DFT results

DFT-r2SCAN gives Mg incorporated on the Ti sublattice neighboring Al incorporated on the Ti sublattice in rutile titanium dioxide (charge state -3) (remark: such values missed their lab check, which had only other elements) a Ti 2p core-electron binding energy shift ΔCEBE referenced to defect-free bulk (initial-state model, mean of 2 atoms at a distance of 3.1 Å from the defect centre) of -0.36 eV, an initial-state Ti 2p core-level binding-energy shift relative to the perfect crystal (single atom 4.4 Å from the defect center, lower value of the 2 inequivalent sites at that distance) of -0.25 eV and an initial-state Ti 2p core-level binding energy shift relative to the pristine crystal for an atom 4.4 Å from the defect center (higher value of 2 inequivalent site types at that distance) of -0.01 eV.